Q: What does r²SCAN give for a (100) slab of Y4SiSe3 (I4/mmm) (5.7 Å thick film)?
A: The work function is 2.99 eV.

Q: What does rVV10 give for a nanosheet of copper(III) fluoride (C2/m) (2 monolayers)?
A: The net magnetic moment is 0.50 μB/atom.

Task: estimate the LDA result for ScRe2 (P63/mmc) (remark: doubtful: it includes the strain energy of another functional's geometry).
Answer: formation energy -0.32 eV/atom

Q: What does OFR2 give for a neutral B vacancy (next to 2 N) in B3NPAs (Cm) (24-atom cell)?
A: The density of states within about 0.4 eV of the Fermi level is 0.186 states/eV per atom.

Task: estimate the PET-OMat-S (machine-learned potential) result for HfPdNiAl (P63mc).
Answer: formation energy -0.72 eV/atom

Task: estimate the GGA-PBEsol result for a (11-20) slab of Ag2CuAl2 (R3m) (5.7 Å thick film).
Answer: work function 4.34 eV

Q: What does PET-MAD-S 1.6 (machine-learned potential) give for Rb2CdF4 (I4/mmm)?
A: The bulk modulus is 44 GPa.

Q: What does r²SCAN give for Tl2GeF6 (P-3m1)?
A: The lattice constant a is 5.841 Å, the lattice constant c is 4.792 Å, the density is 6.983 g/cm³, the mean distance to the nearest neighbour is 2.069 Å and the shortest distance between two atoms is 1.816 Å.

Task: estimate the PET-OMat-S (machine-learned potential) result for a (100) slab of YNi4Sn6 (I-42m) (10.1 Å thick film).
Answer: surface energy 0.83 J/m2

Q: What does r²SCAN give for Ge substituting for Al in ZnInAlTe4 (I-4) (1 in 5)?
A: The net spin moment of the cell is 1 μB and the largest spin moment on one atom is 0.119 μB.

Task: estimate the GGA-PBEsol result for substitutional Si on the B site in AlB3N4 (P-43m) (1 in every 12 substituted).
Answer: calculated widest gap near the Fermi level 3.206 eV and calculated gap between filled and empty levels 0.000 eV

Task: estimate the PET-OMat-S (machine-learned potential) result for the (110) surface of TiNiZnIn (F-43m) (4.4 Å film).
Answer: surface energy 0.99 J/m2

Q: What does r²SCAN give for the neutral Al vacancy (site 1 of 4) in InAl2N2As (Cm) (periodic cell with 36 atoms) (remark: doubtful: a label or description may not fit the structure that was computed)?
A: The mean outward shift of the defect site's first shell of neighbours is 0.019 Å and the largest shift of a host atom is 2.642 Å.

Task: estimate the r2SCAN+D3(BJ) result for Ba4As2S (Fd-3m) (remark: doubtful: it includes the strain energy of another functional's geometry).
Answer: formation energy -1.54 eV/atom

Task: estimate the PET-OMat-S (machine-learned potential) result for a (110) slab of Mg3ZrPt2 (Pmc21) (7.4 Å thick film).
Answer: surface energy 1.27 J/m2

Q: What does r²SCAN give for neutral interstitial C in Pd7Au6Sn3 (P4/mmm) (supercell size: 32 atoms, reference: pure elements) (remark: doubtful: the cell's symmetry or starting geometry may have kept it from a lower structure)?
A: The formation energy is 4.29 eV.